Q: What does scalar-relativistic Hartree-Fock give for the isolated neutral Al–Ga diatomic system (lowest electronic state found, relative to the separate atoms) (remark: not checked against measurements)?
A: The pair interaction energy at an interatomic distance of 0.2 Å is 7705.4 eV, the pair interaction energy at an interatomic distance of 0.25 Å is 4859.1 eV, the pair interaction energy at an interatomic distance of 0.3 Å is 3179.8 eV, the pair interaction energy at an interatomic distance of 0.35 Å is 2156.0 eV, the pair interaction energy at an interatomic distance of 0.4 Å is 1501.0 eV and the pair interaction energy at an interatomic distance of 0.45 Å is 1077.4 eV.

Q: What does RPBE//rev-vdW-DF2 give for CH2CHC(a) → CHCHC(a) + H(a) on the Ir(211) facet?
A: The activation energy from the adsorbed reactant is 0.24 eV.

Q: What does DFT-r2SCAN give for a Zn atom (bonded to 4 O; 2.26 Å from the defect) at an O vacancy (charge +2; the missing O was bonded to 2 In and 2 Zn; nearest metals Zn at 1.9 Å, Zn at 2.3 Å, In at 2.3 Å, In at 3.0 Å and Zn at 3.3 Å) in reduced-density amorphous InGaZnO4 (ρ = 4.75 g cm⁻³) (remark: not checked against measurements; a learned potential made the glass; the structure isn't a minimum in HSE06; includes a lasting rearrangement of the glass; without the cell's charged background, about 0.2 eV higher per unit of positive charge; with the core hole its sign may differ)?
A: The ΔEB(Zn 1s, initial state) with respect to the pristine-film Zn average is 0.17 eV and the change in the atom's initial-state Zn 1s binding energy on introducing the defect is 0.27 eV.

Task: estimate the r²SCAN+rVV10 on rescaled r²SCAN geometries result for O trapped at a vacancy of Si in Mo3Si (Pm-3n) (O next to 4 Mo, one Mo atom moved from its own site to a site of Si) (remark: not checked against measurements).
Answer: ZPE-uncorrected E_bind(O_i–vacancy) with attraction taken as positive 2.25 eV and zero-point-corrected vacancy binding energy E_bind of interstitial O (ZPE from r2SCAN, positive when binding is favorable) 2.27 eV